First-principles data

Potassium diffusion by exchange with a vacancy in Ti2AlN (space group P63/mmc) (replacing aluminum, with an aluminum-site vacancy as its partner) was studied in optB86b-vdW on r2SCAN geometries (remark: not checked against measurements), where its solute–vacancy binding energy (positive = attractive) equals 0.67 eV.

Co migration by the vacancy mechanism in HfC (space group Fm-3m) (on Hf's site, paired with a vacancy of Hf) was studied in RPBE on r2SCAN geometries (remark: not checked against measurements), where its solute–vacancy binding energy (positive = attractive) equals 1.67 eV.

Platinum diffusion by exchange with a vacancy in NbC (space group Fm-3m) (replacing niobium, with a niobium-site vacancy as its partner) was studied in RPBE on r2SCAN geometries (remark: not checked against measurements; the ideal crystal is unstable in this method), where its solute–vacancy binding energy (positive = attractive) equals 0.36 eV.

Within RPBE on r2SCAN geometries, scandium diffusion by exchange with a vacancy in Ti3SiC2 (space group P63/mmc) (replacing silicon, with a silicon-site vacancy as its partner) (remark: not checked against measurements) is found to have a solute–vacancy binding energy (positive = attractive) of -0.06 eV.

Zirconium diffusion by exchange with a vacancy in NbB2 (space group P6/mmm) (replacing niobium, with a niobium-site vacancy as its partner) was studied in optB86b-vdW on r2SCAN geometries (remark: not checked against measurements), where its solute–vacancy binding energy (positive = attractive) equals 0.02 eV.

Rh migration by the vacancy mechanism in TiN (space group Fm-3m) (on N's site, paired with a vacancy of N) was studied in RPBE on r2SCAN geometries (remark: not checked against measurements), where its solute–vacancy binding energy (positive = attractive) equals 0.05 eV.

Within RPBE on r2SCAN geometries, cobalt diffusion by exchange with a vacancy in OsAl (space group Pm-3m) (replacing osmium, with an osmium-site vacancy as its partner) (remark: not checked against measurements) is found to have a solute–vacancy binding energy (positive = attractive) of 0.06 eV.

Chromium diffusion by exchange with a vacancy in MoC (space group P-6m2) (replacing molybdenum, with a molybdenum-site vacancy as its partner) was studied in r2SCAN (remark: not checked against measurements), where its solute–vacancy binding energy (positive = attractive) equals 0.06 eV.

Within optB86b-vdW on r2SCAN geometries, indium diffusion by exchange with a vacancy in Nb4N3 (space group I4/mmm) (replacing niobium, with a niobium-site vacancy as its partner) (remark: not checked against measurements; the host rearranges differently round the pair and the lone vacancy) is found to have a solute–vacancy binding energy (positive = attractive) of 0.77 eV.

Within RPBE on r2SCAN geometries, molybdenum diffusion by exchange with a vacancy in RuAl (space group Pm-3m) (from substitutional Mo on the Ru sublattice plus an Ru vacancy, the most stable pair having Mo on an Al site) (remark: not checked against measurements; the host rearranges differently round the pair and the lone vacancy) is found to have a solute–vacancy binding energy (positive = attractive) of 0.38 eV.

Within r2SCAN, Ta migration by the vacancy mechanism in VN (space group P-6m2) (on V's site, paired with a vacancy of V) (remark: not checked against measurements) is found to have a solute–vacancy binding energy (positive = attractive) of 0.62 eV.

Cobalt diffusion by exchange with a vacancy in TiSi2 (space group Fddd) (starting from Co_Si + V_Si, lowest-energy pair with Co moved to the Ti site, axes a < b < c) was studied in RPBE on r2SCAN geometries (remark: not checked against measurements; the host rearranges differently round the pair and the lone vacancy), where its solute–vacancy binding energy (positive = attractive) equals 0.72 eV.